crystal & system & theory & remark & IAO partial charge on C in the ground state [e] \\
\hline
heterostructure of SiO$_2$ on 4H-SiC with (1$\bar{1}$00) substrate orientation & C atom (bonded to 3 Si at 1.83 to 1.84 Å; 2.6 Å from the defect's centre; 0.5 Å into the 4H-SiC from the interface) at interstitial H (charge 0; spin moment 1 μB; 1.8 Å into the amorphous SiO2 from the interface) in a stack & DFT-HSE06 & one small model of the interface; its carriers may lie in a trap of the stack's own; the H stays a proton, with its electrons on the stack's own atoms & -0.86 \\